hydroxylated (101) surface of α-cristobalite SiO2, 4.9 OH nm⁻², all single silanols, reaction O-Co(C5H5)* + H2 → O-CoH* + CpH (co-reactant's ligand exchange; following O-H* + CoCp2 → O-Co(C5H5)* + CpH; the grafted Co is bonded to one O and one OH of the surface), 1.63 nm² cell by transition-state theory on HSE06-D3(BJ)//r2SCAN+rVV10 (remark: r2SCAN+rVV10 missed its lab check on barriers; a spin crossing wasn't calculated; its electronic state is in doubt; the products lie above the transition state; the reference surface isn't in its lowest form) => log10 of the reaction rate per free site in s⁻¹ from the gas at 1 Torr and 100 °C -7.6, log10 of the reaction rate per free site in s⁻¹ from the gas at 1 Torr and 200 °C -5.3, log10 of the reaction rate per free site in s⁻¹ from the gas at 1 Torr and 300 °C -3.8, log10 of the reaction rate per free site in s⁻¹ from the gas at 1 Torr and 400 °C -2.8